First-principles data

an O vacancy with added 2 H near the interface of amorphous Al2O3 on amorphous In3GaZn2O8, 0.4 Å into the amorphous In3GaZn2O8 from interface 1
functional: TASK
remark: one site in one model; one charge is only metastable; the glass itself may hold the carrier; the passivant doesn't stay bonded at the defect; includes a wider rearrangement of the stack; the same calculation in HSE06 missed its lab check
transition level above valence band of amorphous In3GaZn2O8 (+4/+3): 2.98 eV
transition level above valence band of amorphous In3GaZn2O8 (+3/+2): -0.61 eV

O vacancy in the vicinity of the a-In3GaZn2O8/a-HfO2 interface, 2.5 Å from interface 1 in a-In3GaZn2O8, coordinated by 3 In and 1 Zn
functional: r2SCAN meta-GGA
remark: one site in one model; one charge is only metastable; the glass itself may hold the carrier; the same calculation in HSE06 missed its lab check
transition level above valence band of amorphous In3GaZn2O8 (+1/0): 1.30 eV